First-principles data

* MoBO3 (R-3c), temperature: 300, grain: 20: Boltzmann equation in PET-OMat, on a structure that the potential relaxed and DFT didn't (remark: without scattering by spins) isotropic average of the lattice thermal conductivity κl at 300 K from MLP-based BTE calculations 39.95 W/(m·K), lattice contribution to the thermal conductivity at 300 K, maximum over all directions (Boltzmann transport, machine-learnt potential) 40.97 W/(m·K), lattice thermal conductivity along the least conductive direction at 300 K (BTE, machine-learned potential) 37.91 W/(m·K), ratio of maximum to minimum directional lattice thermal conductivity at 300 K from the Boltzmann transport equation with a machine learning interatomic potential 1.08, average lattice thermal conductivity without isotope scattering at 300 K from the Boltzmann transport equation with a machine-learned interatomic potential 43.49 W/(m·K), lattice contribution to the a-axis thermal conductivity at 300 K (MLFF + BTE) 40.97 W/(m·K)
* BiSbTe₄ (#156), temperature: 300: Boltzmann equation in PET-MAD, on a structure that the potential relaxed and DFT didn't isotropic average of the lattice thermal conductivity κl at 300 K from MLP-based BTE calculations 1.46 W/(m·K), lattice contribution to the thermal conductivity at 300 K, maximum over all directions (Boltzmann transport, machine-learnt potential) 2.02 W/(m·K), lattice thermal conductivity along the least conductive direction at 300 K (BTE, machine-learned potential) 0.33 W/(m·K), ratio of maximum to minimum directional lattice thermal conductivity at 300 K from the Boltzmann transport equation with a machine learning interatomic potential 6.06, average lattice thermal conductivity without isotope scattering at 300 K from the Boltzmann transport equation with a machine-learned interatomic potential 1.47 W/(m·K), MLIP-BTE average phonon linewidth normalized by frequency at 300 K 3.06 %